DFT results

formula  space group  case  measured  method  remark  result
hexagonal C1 F1 K1 Li2 O3  P6<sub>3</sub>22, No. 182  -  -  HSE06+D3  -  magnetization M 0.00 μB/atom
A15 V<sub>3</sub>Ir  Pm-3n, No. 223  -  -  r2SCAN  -  magnetization M 0.00 μB/atom
orthorhombic Fe1 Hf1 Si1  Pnma, No. 62  -  -  r2SCAN+rVV10  -  largest site-resolved magnetic moment 2.23 Bohr magnetons; saturation magnetization 0.53 T; spin polarization ratio at the Fermi energy (absolute value) 71 %; E(lowest non-FM order) − E(FM) 30 meV per magnetic atom
orthorhombic aluminum orthotantalate  Pbcn, No. 60  -  -  r2SCAN  -  magnetization M 0.00 μB/atom
rhombohedral Na1 O1 Tl1  R-3m, No. 166  -  -  r2SCAN+rVV10  -  theoretical electronic band gap 1.58 eV
cubic In3 Li1 Pd4  Im-3m, No. 229  -  -  r2SCAN  -  magnetization M 0.00 μB/atom
Cs2P2Se6  Immm  -  -  r2SCAN+rVV10  -  E<sub>form</sub> -0.67 eV/atom
tetragonal Ge1 Sc1 Ti1  I4/mmm, No. 139  -  -  r2SCAN  -  density ρ 4.90 g/cc; formation energy ΔE<sub>cp</sub> relative to the most competing phases 16 meV atom⁻¹; crystal binding energy relative to isolated atoms 4.98 eV/atom; DOS(E<sub>F</sub>) 0.52 per eV per atom
tetragonal Ni1 Sn3 Sr1  I4mm, No. 107  -  -  r2SCAN, for the best-conducting or the mean polarisation  -  lowest plasmon energy (best-conducting or mean polarization) 13.00 eV
defect chalcopyrite CdGa2S4  I-4  -  density 3.97 g/cm³ (tetragonal chalcopyrite type, directly measured)  r2SCAN+rVV10  -  density ρ 4.03 g/cc; formation energy ΔE<sub>cp</sub> relative to the most competing phases -30 meV atom⁻¹; crystal binding energy relative to isolated atoms 3.66 eV/atom
hexagonal barium dibromide  P-62m, No. 189  temperature: 300  -  Boltzmann equation in r2SCAN+rVV10  -  isotropically averaged lattice contribution to the thermal conductivity at 300 K (vdW-corrected r2SCAN) 0.60 W/mK; lowest principal lattice thermal conductivity at 300 K from the phonon Boltzmann equation with r2SCAN force constants 0.55 W/mK; κ<sub>L</sub>,max/κ<sub>L</sub>,min at 300 K (r2SCAN, BTE) 1.29; mean ratio of phonon line width to phonon frequency at 300 K (DFT-BTE, r2SCAN) 5.4 %; relative coherence contribution to the lattice thermal conductivity at 300 K (BTE, r2SCAN) 27 %
rhombohedral Na2 S6 Ti3  R-3, No. 148  -  -  r2SCAN+rVV10  the magnetic order is undecided  largest site-resolved magnetic moment 0.52 Bohr magnetons; saturation magnetization 0.11 T; spin polarization ratio at the Fermi energy (absolute value) 85 %; E(lowest non-FM order) − E(FM) 0.0 meV per magnetic atom
Ba2ZnSe3  Cmc21  -  -  r2SCAN+rVV10  -  magnetization M 0.00 μB/atom
NiCr2Se4  C2/m  -  -  r2SCAN  -  theoretical electronic band gap 0.24 eV
LN-type zinc metatitanate  -  temperature: 300  -  r2SCAN  -  lattice thermal conductivity along the most conductive direction at 300 K (BTE, r2SCAN) 5.70 W/mK; lowest principal lattice thermal conductivity at 300 K from the phonon Boltzmann equation with r2SCAN force constants 5.02 W/mK; κ<sub>L</sub>,max/κ<sub>L</sub>,min at 300 K (r2SCAN, BTE) 1.14; isotope-pure κ<sub>ph</sub> at T = 300 K, averaged over directions (BTE, r2SCAN) 5.29 W/mK; mean phonon Γ/ω (r2SCAN, 300 K) 3.4 %; relative coherence contribution to the lattice thermal conductivity at 300 K (BTE, r2SCAN) 11 %
rhombohedral K3 O6 Pb4 Tl1  R3, No. 146  -  -  HSE06 with spin-orbit coupling  -  single-axis share of the spin texture at the conduction band minimum in HSE06 34 %; HSE06 spin splitting at the conduction band minimum 100 meV; HSE06+SOC band gap 1.90 eV; single-axis spin fraction at the valence band edge in HSE06 47 %; VBM spin splitting (HSE06) 0.000 meV; HSE06 Rashba coefficient α<sub>R</sub> at the CBM 0.99 eV Å
trigonal Be1 Si1 Y2 Zn2  P3m1, No. 156  -  -  r2SCAN  -  density ρ 5.11 g/cc; formation energy ΔE<sub>cp</sub> relative to the most competing phases 127 meV atom⁻¹; crystal binding energy relative to isolated atoms 3.73 eV/atom; DOS(E<sub>F</sub>) 0.33 per eV per atom
NaScI2Cl6  C2/m  -  -  r2SCAN+rVV10  -  E<sub>form</sub> -1.46 eV/atom
MnSbTe2I  P3m1  element: Mn  -  r2SCAN+U+V (U and V by linear response)  -  largest atomic magnetic moment from r²SCAN+U+V 4.68 Bohr magnetons
trigonal Bi2 H2 I1 Na1  P-3m1, No. 164  -  -  LDA  -  E<sub>form</sub> -0.07 eV/atom
trigonal Cl9 Cs3 Ge1 Mn2  P-3m1, No. 164  -  -  r2SCAN+rVV10  -  effective hole mass m<sub>h</sub>* along the direction of largest mass 3.17 m₀; energy separation to the next band at the valence band maximum 0.71 eV; minimum energy separation to the next conduction band for states near the CBM 0.20 eV; minimum splitting between the top two valence bands near the VBM 0.61 eV; magnitude of the exchange splitting of the conduction band edge 0.00 eV; depth of the highest opposite-spin valence state below the valence band maximum 0.00 eV
cubic Hf1 Pa1 Tc2  Fm-3m, No. 225  -  -  PET-OMat, quasi-harmonic to first order (on a structure that the potential relaxed and DFT didn't)  -  average linear thermal expansion coefficient at 300 K (machine-learning potential) 5.7 ppm/°C; mean linear thermal expansion coefficient from 300 to 1000 K predicted by a machine-learning potential 5.9 ppm/°C; average Grüneisen parameter at 300 K from a machine-learning potential 1.36; α<sub>a</sub>(300 K) from a machine-learned interatomic potential 5.7 ppm/°C; coefficient of thermal expansion in the b direction at 300 K calculated with a machine learning interatomic potential 5.7 ppm/°C; linear thermal expansion coefficient α<sub>c</sub> at 300 K calculated with a machine learning interatomic potential 5.7 ppm/°C
rhombohedral barium tellurite  R3m, No. 160  -  -  r2SCAN  -  density ρ 5.61 g/cc; formation energy ΔE<sub>cp</sub> relative to the most competing phases 108 meV atom⁻¹; crystal binding energy relative to isolated atoms 4.56 eV/atom
trigonal Ba1 O3 P1  P321, No. 150  window: 120 400  -  r2SCAN  -  highest zone-centre vibrational wavenumber excluding the longitudinal-optical (LO) shift 1113 cm-1